DFT results

In the lab, LiI (Fm-3m) shows an ionisation energy of 7.3 eV (photoemission threshold).
Task: estimate the RPBE result for the LiI(001) surface (Fm-3m) (8.9 Å thick).
Answer: IP 5.8 eV

Task: estimate the DFT (PBE) result for the point defect Cd_Tl in Pt2TlS3 (P-3m1) (substituted fraction x = 1/6) (remark: doubtful).
Answer: energy of substitution 0.7 eV